Simulation summary

Compound, Case, Method, Remark, Result
HfZrO4(10-2) (P21) [ferroelectric hafnia (210)] deposited on AlGaN2(100) (Pmc21) [wurtzite (11-20)], -, r2SCAN+rVV10 with HSE06 band edges, -, valence offset (film less substrate) -1.27 eV; conduction offset (film less substrate) 0.07 eV
BaAg5(10-10) (P6/mmm)/BaMg2P2(10-11) (P-3m1) interface, -, r2SCAN+rVV10 with HSE06 band edges, this method failed a lab check: a barrier's change between two metals on one substrate, electron barrier 0.69 eV; hole barrier 1.06 eV
Pt3Te4(0001) (R-3m)/ZrSiO4(100) (I41/amd), -, r2SCAN+rVV10, this method failed a lab check: work of separation, work of separation 0.37 J/m²
Li3N(10-10) (P6/mmm)/LaAlO3(01-12) (R-3c), -, r2SCAN+rVV10, -, shortest distance across 1.83 Å
SrAgP(10-12) (P63/mmc) deposited on CdGeAs2(110) (I-42d), -, r2SCAN+rVV10 with HSE06 band edges, -, valence offset (film less substrate) 0.23 eV; conduction offset (film less substrate) 0.71 eV
interfacial Cl interstitial in C54-TiSi2(010) on Si(001), 1.35×10¹⁴ per cm², DFT (r2SCAN), another sort of site lies lower; a lone dopant may differ; an idealized interface; this method failed its lab check, electron barrier 0.22 eV; hole barrier 0.56 eV
Nb2C(100) (Pnma)/AgScSe2(10-12) (P-3m1), -, r2SCAN+rVV10, -, shortest distance across 2.42 Å; interface dipole -1.00 eV
"ZrO2(110) (P21/c)/Ti(10-10) (P63/mmc), which rearranged", -, r2SCAN+rVV10, an idealized interface; this method failed its lab check, inverse interface capacitance with relaxed ions -0.7 m²/F; added equivalent oxide thickness with relaxed ions -0.2 Å